DFT results

When aluminum arsenide (AlAs) in F-43m (under uniaxial compression along [110], all other stress components relaxed) is calculated with RPBE, the true compressive stress (at 0.8% compressive strain) is 0.84 GPa, the true compressive stress (at 2% compressive strain) is 2.14 GPa, the true compressive stress (at 4% compressive strain) is 4.51 GPa, the true compressive stress (at 6% compressive strain) is 7.08 GPa, the true compressive stress (at 8% compressive strain) is 9.81 GPa and the true compressive stress (at 10% compressive strain) is 12.9 GPa.
We ran DFT (PBEsol) on zinc(II) oxide (ZnO) in P6_3mc (wurtzite, uniaxial compression along [2-1-10], all other stress components relaxed) and found that its true compressive stress (at 0.8% compressive strain) is 0.92 GPa, its true compressive stress (at 2% compressive strain) is 2.32 GPa, its true compressive stress (at 4% compressive strain) is 4.77 GPa, its true compressive stress (at 6% compressive strain) is 7.30 GPa, its true compressive stress (at 8% compressive strain) is 10.1 GPa and its true compressive stress (at 10% compressive strain) is 13.1 GPa.